Computed values

MgPb2BaO (space group #123) by r2SCAN → elastic constant C33 124.5 GPa, elastic constant C44 15.18 GPa, Hill-averaged Poisson ratio 0.288, polycrystalline longitudinal sound velocity 3.239 km/s, isotropic aggregate VS 1.767 km/s, Debye characteristic temperature from elastic data 194.8 K
WTiCAs (space group #186) by PBEsol → elastic constant C33 330.9 GPa, elastic constant C44 174.8 GPa, Hill-averaged Poisson ratio 0.259, polycrystalline longitudinal sound velocity 6.110 km/s, isotropic aggregate VS 3.485 km/s, Debye characteristic temperature from elastic data 491.1 K
SnPbTi2Zr2 (space group #107) by PBEsol → elastic constant C33 201.2 GPa, elastic constant C44 56.87 GPa, Hill-averaged Poisson ratio 0.323
Al3Ba3Ge2SbO14 (space group #150) by PBEsol → elastic constant C33 176.4 GPa, elastic constant C44 57.33 GPa, Hill-averaged Poisson ratio 0.304, polycrystalline longitudinal sound velocity 5.689 km/s, isotropic aggregate VS 3.020 km/s, Debye characteristic temperature from elastic data 416.3 K
Ba3PtAu2P3 (space group R32) by PBEsol → elastic constant C33 110.1 GPa, elastic constant C44 30.92 GPa, Hill-averaged Poisson ratio 0.284, polycrystalline longitudinal sound velocity 3.845 km/s, isotropic aggregate VS 2.113 km/s, Debye characteristic temperature from elastic data 241.8 K
InAl3As3Sb (space group P3m1) by BEEF-vdW → elastic constant C33 120.4 GPa, elastic constant C44 25.22 GPa, Hill-averaged Poisson ratio 0.261, Vickers hardness HV from an empirical formula 4.720 GPa, polycrystalline longitudinal sound velocity 4.805 km/s, isotropic aggregate VS 2.734 km/s
Sc3O (space group P6322) by PBEsol → elastic constant C33 171.8 GPa, elastic constant C44 53.76 GPa, Hill-averaged Poisson ratio 0.257, polycrystalline longitudinal sound velocity 6.645 km/s, isotropic aggregate VS 3.799 km/s, Debye characteristic temperature from elastic data 486.1 K
In4NP2As (space group #160) by HSE06 → elastic constant C33 147.6 GPa, elastic constant C44 29.50 GPa, Hill-averaged Poisson ratio 0.312, Vickers hardness HV from an empirical formula 4.759 GPa, polycrystalline longitudinal sound velocity 4.639 km/s, isotropic aggregate VS 2.425 km/s
AlPdHf4 (space group #97) by PBEsol → elastic constant C33 175.6 GPa, elastic constant C44 31.34 GPa, Hill-averaged Poisson ratio 0.414, polycrystalline longitudinal sound velocity 3.657 km/s, isotropic aggregate VS 1.400 km/s, Debye characteristic temperature from elastic data 176.2 K
PtCa2N2 (space group #139) by PBEsol → elastic constant C33 274.3 GPa, elastic constant C44 45.55 GPa, Drude plasma energy ħω_p averaged over directions 3.029 eV, free-carrier plasma energy in the ab plane 2.235 eV, c-axis unscreened plasma energy 4.187 eV, orientationally averaged ρλ figure of merit 16.24 10⁻¹⁶ Ω m²
In5ScN6 (space group #156) by PBEsol → elastic constant C33 203.0 GPa, elastic constant C44 47.96 GPa, Hill-averaged Poisson ratio 0.332, polycrystalline longitudinal sound velocity 5.700 km/s, isotropic aggregate VS 2.860 km/s, Debye characteristic temperature from elastic data 385.2 K
InAl2Pt9 (space group #164) by r2SCAN → elastic constant C33 378.9 GPa, elastic constant C44 75.99 GPa, Hill-averaged Poisson ratio 0.340, polycrystalline longitudinal sound velocity 4.481 km/s, isotropic aggregate VS 2.205 km/s, Debye characteristic temperature from elastic data 297.5 K
ilmenite-type calcium metaplumbate by PBE0 → elastic constant C33 156.1 GPa, elastic constant C44 49.95 GPa, Hill-averaged Poisson ratio 0.316, polycrystalline longitudinal sound velocity 5.243 km/s, isotropic aggregate VS 2.719 km/s, Debye characteristic temperature from elastic data 372.9 K
Sn4Ni2Pd (space group #166) by PBEsol → elastic constant C33 193.0 GPa, elastic constant C44 62.53 GPa, Hill-averaged Poisson ratio 0.310, polycrystalline longitudinal sound velocity 4.501 km/s, isotropic aggregate VS 2.361 km/s, Debye characteristic temperature from elastic data 295.7 K
NaAg4I5 (space group I4/mmm) by PBEsol → elastic constant C33 66.08 GPa, elastic constant C44 9.55 GPa, Hill-averaged Poisson ratio 0.352, polycrystalline longitudinal sound velocity 2.910 km/s, isotropic aggregate VS 1.390 km/s, Debye characteristic temperature from elastic data 153.8 K
GaIr2Sr2Si (space group #99) by PBEsol → elastic constant C33 40.57 GPa, elastic constant C44 31.19 GPa, Drude plasma energy ħω_p averaged over directions 3.307 eV, free-carrier plasma energy in the ab plane 3.176 eV, c-axis unscreened plasma energy 3.555 eV, orientationally averaged ρλ figure of merit 20.67 10⁻¹⁶ Ω m²
In2Al3As5 (space group I-4m2) by PBEsol → elastic constant C33 93.20 GPa, elastic constant C44 43.54 GPa, Hill-averaged Poisson ratio 0.281, Vickers hardness HV from an empirical formula 5.061 GPa, polycrystalline longitudinal sound velocity 4.906 km/s, isotropic aggregate VS 2.707 km/s
W2YB6 (space group #191) by PBEsol → elastic constant C33 327.0 GPa, elastic constant C44 189.9 GPa, Hill-averaged Poisson ratio 0.256, polycrystalline longitudinal sound velocity 6.933 km/s, isotropic aggregate VS 3.972 km/s, Debye characteristic temperature from elastic data 622.0 K
RbClF6 (space group #166) by optB88-vdW → elastic constant C33 72.56 GPa, elastic constant C44 10.16 GPa, Hill-averaged Poisson ratio 0.302, polycrystalline longitudinal sound velocity 4.331 km/s, isotropic aggregate VS 2.309 km/s, Debye characteristic temperature from elastic data 309.2 K
BaCaMg2In2 (space group P-3m1) by PBEsol → elastic constant C33 46.86 GPa, elastic constant C44 17.50 GPa, Drude plasma energy ħω_p averaged over directions 3.229 eV, free-carrier plasma energy in the ab plane 3.311 eV, c-axis unscreened plasma energy 3.061 eV, orientationally averaged ρλ figure of merit 23.95 10⁻¹⁶ Ω m²
Fr2CdH4 (space group I4/mmm) by SOGGA → elastic constant C33 29.06 GPa, elastic constant C44 6.83 GPa, Hill-averaged Poisson ratio 0.231, polycrystalline longitudinal sound velocity 2.207 km/s, isotropic aggregate VS 1.305 km/s, Debye characteristic temperature from elastic data 159.0 K
Li2KAs (space group #160) by BLYP → elastic constant C33 42.42 GPa, elastic constant C44 3.21 GPa, Hill-averaged Poisson ratio 0.260
GaZrSc2O (space group #123) by PBEsol → elastic constant C33 226.2 GPa, elastic constant C44 43.38 GPa, Drude plasma energy ħω_p averaged over directions 3.716 eV, free-carrier plasma energy in the ab plane 3.758 eV, c-axis unscreened plasma energy 3.630 eV, orientationally averaged ρλ figure of merit 13.52 10⁻¹⁶ Ω m²
CuAgBa2P2 (space group #187) by PBEsol → elastic constant C33 86.59 GPa, elastic constant C44 35.64 GPa, Hill-averaged Poisson ratio 0.265, polycrystalline longitudinal sound velocity 4.297 km/s, isotropic aggregate VS 2.429 km/s, Debye characteristic temperature from elastic data 279.4 K
Mo2InKO8 (space group #164) by PBEsol → elastic constant C33 31.50 GPa, elastic constant C44 10.94 GPa, Hill-averaged Poisson ratio 0.283, polycrystalline longitudinal sound velocity 3.763 km/s, isotropic aggregate VS 2.069 km/s, Debye characteristic temperature from elastic data 262.8 K
Sn2NbS6 (space group #148) by HSE06+D3(BJ) → elastic constant C33 44.36 GPa, elastic constant C44 14.77 GPa, Hill-averaged Poisson ratio 0.243
GaLaY2N (space group #123) by PBEsol → elastic constant C33 182.8 GPa, elastic constant C44 42.67 GPa, Drude plasma energy ħω_p averaged over directions 3.249 eV, free-carrier plasma energy in the ab plane 3.205 eV, c-axis unscreened plasma energy 3.335 eV, orientationally averaged ρλ figure of merit 22.07 10⁻¹⁶ Ω m²
Ru4MoSc3 (space group #123) by PBEsol → elastic constant C33 301.3 GPa, elastic constant C44 75.66 GPa, Hill-averaged Poisson ratio 0.306, polycrystalline longitudinal sound velocity 5.819 km/s, isotropic aggregate VS 3.075 km/s, Debye characteristic temperature from elastic data 410.6 K
Cu3Ni2Mg (space group #191) by PBEsol → elastic constant C33 287.4 GPa, elastic constant C44 62.01 GPa, Hill-averaged Poisson ratio 0.294, polycrystalline longitudinal sound velocity 5.658 km/s, isotropic aggregate VS 3.058 km/s, Debye characteristic temperature from elastic data 433.4 K
SnAg2SrSi (space group #107) by PBEsol → elastic constant C33 115.7 GPa, elastic constant C44 34.89 GPa, Drude plasma energy ħω_p averaged over directions 5.374 eV, free-carrier plasma energy in the ab plane 4.882 eV, c-axis unscreened plasma energy 6.244 eV, orientationally averaged ρλ figure of merit 15.47 10⁻¹⁶ Ω m²
Au3Mo2Mg (space group #123) by PBEsol → elastic constant C33 239.6 GPa, elastic constant C44 94.02 GPa, Drude plasma energy ħω_p averaged over directions 5.845 eV, free-carrier plasma energy in the ab plane 6.776 eV, c-axis unscreened plasma energy 3.261 eV, orientationally averaged ρλ figure of merit 9.087 10⁻¹⁶ Ω m²
BiVBaO6 (space group #149) by PBEsol → elastic constant C33 86.07 GPa, elastic constant C44 28.37 GPa, Hill-averaged Poisson ratio 0.361, polycrystalline longitudinal sound velocity 4.468 km/s, isotropic aggregate VS 2.085 km/s, Debye characteristic temperature from elastic data 280.5 K